Crystal & Case & Functional & Remark & Result \\
\hline
SiBr2I(ads) → SiBrI(ads) + Br(ads) on Si-terminated Mo5Si3(110) & - & harmonic transition-state theory on optB88-vdW//rev-vdW-DF2 & the same calculation in rev-vdW-DF2 missed its lab check on barriers; the saddle has no imaginary mode on a rigid slab & base-10 logarithm of the forward reaction rate constant in s⁻¹ at 200 °C 9.0; base-10 logarithm of the forward reaction rate constant in s⁻¹ at 300 °C 9.6; base-10 logarithm of the forward reaction rate constant in s⁻¹ at 400 °C 10.0; log10(k_rev/s⁻¹) at 300 °C, per site at unit coverages 1.4 \\
reaction Si2H6* + Cl* → SiH3SiH2* + HCl* on Mo/Si-terminated tetragonal MoSi2(110) & - & harmonic transition-state theory on r²SCAN+rVV10//rev-vdW-DF2 & the same calculation in rev-vdW-DF2 missed its lab check on barriers; an adsorbate has partly split & 200 °C forward rate constant per site at unit coverages, log10(k/s⁻¹) 0.5; 300 °C forward rate constant per site at unit coverages, log10(k/s⁻¹) 2.7; 400 °C forward rate constant per site at unit coverages, log10(k/s⁻¹) 4.2; log10(k_rev/s⁻¹) at 300 °C, per site at unit coverages 9.4 \\
reaction Mo(N(CH3)2)* + H* → Mo* + HN(CH3)2* on Si-terminated Mo3Si(110) & - & harmonic transition-state theory on r²SCAN+rVV10//rev-vdW-DF2 & the same calculation in rev-vdW-DF2 missed its lab check on barriers; the saddle is only one stage's, and another may be higher; DFT didn't follow the whole path & 200 °C forward rate constant per site at unit coverages, log10(k/s⁻¹) -1.9; 300 °C forward rate constant per site at unit coverages, log10(k/s⁻¹) 0.9; 400 °C forward rate constant per site at unit coverages, log10(k/s⁻¹) 2.9; log10(k_rev/s⁻¹) at 300 °C, per site at unit coverages 4.1 \\
SiF* dissociation to F* and Si* on the Ir(111) surface & - & harmonic transition-state theory on rev-vdW-DF2 & this method missed its lab check on barriers & base-10 logarithm of the forward reaction rate constant in s⁻¹ at 200 °C -8.6; base-10 logarithm of the forward reaction rate constant in s⁻¹ at 300 °C -4.9; base-10 logarithm of the forward reaction rate constant in s⁻¹ at 400 °C -2.2; log10(k_rev/s⁻¹) at 300 °C, per site at unit coverages 12.0 \\
reaction Ti(CH3NCH2)(N(CH3)2)3* → Ti(N(CH3)2)3* + CH3NCH2* on Al-terminated Al3Ti(110) & - & harmonic transition-state theory on rev-vdW-DF2 & this method missed its lab check on barriers; the barrier may be too low, as DFT didn't follow the whole path & base-10 logarithm of the forward reaction rate constant in s⁻¹ at 200 °C 5.9; base-10 logarithm of the forward reaction rate constant in s⁻¹ at 300 °C 7.0; base-10 logarithm of the forward reaction rate constant in s⁻¹ at 400 °C 7.8; log10(k_rev/s⁻¹) at 300 °C, per site at unit coverages 1.2 \\
the reaction SiF2I2* → SiF2I* + I* on Co/Si-terminated CoSi(100) & - & harmonic transition-state theory on RPBE//rev-vdW-DF2 & - & base-10 logarithm of the forward reaction rate constant in s⁻¹ at 200 °C 11.4; base-10 logarithm of the forward reaction rate constant in s⁻¹ at 300 °C 11.6; base-10 logarithm of the forward reaction rate constant in s⁻¹ at 400 °C 11.8; log10(k_rev/s⁻¹) at 300 °C, per site at unit coverages -1.7; log10 of the reactive sticking coefficient at 300 °C -4.6 \\
*Mo(NH3)F2 → *MoF2 + *NH3 on β-Mo2N(001) (Mo/N-terminated) & - & harmonic transition-state theory on optB88-vdW//rev-vdW-DF2 & the same calculation in rev-vdW-DF2 missed its lab check on barriers & base-10 logarithm of the forward reaction rate constant in s⁻¹ at 200 °C 5.3; base-10 logarithm of the forward reaction rate constant in s⁻¹ at 300 °C 6.6; base-10 logarithm of the forward reaction rate constant in s⁻¹ at 400 °C 7.5 \\
the reaction CH2CHCH2* → CH2CHCH* + H* on Mo(110) & - & harmonic transition-state theory on RPBE//rev-vdW-DF2 & - & base-10 logarithm of the forward reaction rate constant in s⁻¹ at 200 °C 8.9; base-10 logarithm of the forward reaction rate constant in s⁻¹ at 300 °C 9.7; base-10 logarithm of the forward reaction rate constant in s⁻¹ at 400 °C 10.4; log10(k_rev/s⁻¹) at 300 °C, per site at unit coverages 5.9 \\
SiBr3CH3* → SiBr3* + CH3* on Si-terminated tetragonal WSi2(112) & - & harmonic transition-state theory on r²SCAN+rVV10//rev-vdW-DF2 & the same calculation in rev-vdW-DF2 missed its lab check on barriers & base-10 logarithm of the forward reaction rate constant in s⁻¹ at 200 °C -4.5; base-10 logarithm of the forward reaction rate constant in s⁻¹ at 300 °C -1.4; base-10 logarithm of the forward reaction rate constant in s⁻¹ at 400 °C 0.8; log10(k_rev/s⁻¹) at 300 °C, per site at unit coverages -13.9; log10 of the reactive sticking coefficient at 300 °C -13.9 \\
reaction Ti(C6H6)2* → Ti(C6H6)* + C6H6* on Si-terminated C54-TiSi2(111) precovered with 17.6 Si per nm² & 1.82 nm² cell & harmonic transition-state theory on optB88-vdW//rev-vdW-DF2 & the same calculation in rev-vdW-DF2 missed its lab check on clean surfaces' barriers; the layer is metastable; DFT didn't follow the whole path & base-10 logarithm of the forward reaction rate constant in s⁻¹ at 200 °C 4.8; base-10 logarithm of the forward reaction rate constant in s⁻¹ at 300 °C 6.4; base-10 logarithm of the forward reaction rate constant in s⁻¹ at 400 °C 7.6; log10 of the reactive sticking coefficient at 300 °C -0.2 \\
dissociation of adsorbed Ta(HI)NI to adsorbed TaNI and HI on N-terminated ε-TaN(10-11) & - & harmonic transition-state theory on optB88-vdW//rev-vdW-DF2 & the same calculation in rev-vdW-DF2 missed its lab check on barriers & base-10 logarithm of the forward reaction rate constant in s⁻¹ at 200 °C 7.9; base-10 logarithm of the forward reaction rate constant in s⁻¹ at 300 °C 8.6; base-10 logarithm of the forward reaction rate constant in s⁻¹ at 400 °C 9.1; log10(k_rev/s⁻¹) at 300 °C, per site at unit coverages 7.2 \\
the reaction cyclo[C(CC)CCHCHCHCH]* + O* → cyclo[C(CC)CCCHCHCH]* + OH* on Ru(10-15) & - & harmonic transition-state theory on rev-vdW-DF2 & this method missed its lab check on barriers & 200 °C forward rate constant per site at unit coverages, log10(k/s⁻¹) -4.2; 300 °C forward rate constant per site at unit coverages, log10(k/s⁻¹) -1.1; 400 °C forward rate constant per site at unit coverages, log10(k/s⁻¹) 1.0; log10(k_rev/s⁻¹) at 300 °C, per site at unit coverages 1.8 \\
the reaction Al(CH3CH(CH2)CH3)2F* → Al(CH3CH(CH2)CH3)2* + F* on Al-terminated γ-TiAl(110) & - & harmonic transition-state theory on r²SCAN+rVV10//rev-vdW-DF2 & the same calculation in rev-vdW-DF2 missed its lab check on barriers; the slab's lower magnetic state isn't used & base-10 logarithm of the forward reaction rate constant in s⁻¹ at 200 °C 5.7; base-10 logarithm of the forward reaction rate constant in s⁻¹ at 300 °C 7.0; base-10 logarithm of the forward reaction rate constant in s⁻¹ at 400 °C 7.9; log10(k_rev/s⁻¹) at 300 °C, per site at unit coverages 10.9; log10 of the reactive sticking coefficient at 300 °C 0.0 \\
reaction Me-amd* → CH3CNCH3* + CH3N* on Ni/Si-terminated NiSi(111) & Me-amd: N,N'-dimethylacetamidinate & harmonic transition-state theory on optB88-vdW//rev-vdW-DF2 & the same calculation in rev-vdW-DF2 missed its lab check on barriers & base-10 logarithm of the forward reaction rate constant in s⁻¹ at 200 °C 8.6; base-10 logarithm of the forward reaction rate constant in s⁻¹ at 300 °C 9.4; base-10 logarithm of the forward reaction rate constant in s⁻¹ at 400 °C 9.9; log10(k_rev/s⁻¹) at 300 °C, per site at unit coverages 3.5 \\
reaction Al(N(CH3)2)2(dmap)* → Al(N(CH3)2)(dmap)* + N(CH3)2* on Al/Ni-terminated NiAl(110) & dmap: 1-dimethylamino-2-propoxide & harmonic transition-state theory on r²SCAN+rVV10//rev-vdW-DF2 & the same calculation in rev-vdW-DF2 missed its lab check on barriers & base-10 logarithm of the forward reaction rate constant in s⁻¹ at 200 °C 6.8; base-10 logarithm of the forward reaction rate constant in s⁻¹ at 300 °C 7.8; base-10 logarithm of the forward reaction rate constant in s⁻¹ at 400 °C 8.4; log10(k_rev/s⁻¹) at 300 °C, per site at unit coverages 7.8; log10 of the reactive sticking coefficient at 300 °C 0.0 \\
reaction Al(CH3CH(CH2)CH3)2(N(CH3)2)* → Al(CH3CH(CH2)CH3)2* + N(CH3)2* on Al-terminated Al3Ta(110) & - & harmonic transition-state theory on r²SCAN+rVV10//rev-vdW-DF2 & the same calculation in rev-vdW-DF2 missed its lab check on barriers & base-10 logarithm of the forward reaction rate constant in s⁻¹ at 200 °C 5.3; base-10 logarithm of the forward reaction rate constant in s⁻¹ at 300 °C 6.8; base-10 logarithm of the forward reaction rate constant in s⁻¹ at 400 °C 7.8; log10(k_rev/s⁻¹) at 300 °C, per site at unit coverages 8.1; log10 of the reactive sticking coefficient at 300 °C 0.0 \\